Calculated properties

Crystal  System  Theory  Remark  Result
bare (100) face of MgO  C atom (bonded to 3 H and N; one of 2 alike) of intact adsorbed SiH3(NMe2), surface coverage 0.71 nm⁻²  HSE06 ΔSCF on r2SCAN+rVV10 geometries  its lab check passed, but had no case like this  C 1s binding energy (referenced to the vacuum level of the adsorbate-free surface, calibrated to one measured line) 290.01 eV
amorphous Ga₂O₃  O atom (neighbours Ga at 1.86 Å (which has 5 O), Ga at 1.86 Å (4 O), Ga at 1.89 Å (5 O)), pristine, quenched model 8  LAK ΔSCF on r2SCAN geometries  not checked against measurements; a learned potential made the glass  O 1s XPS binding energy shift vs. the mean over O atoms in the defect-free film -0.19 eV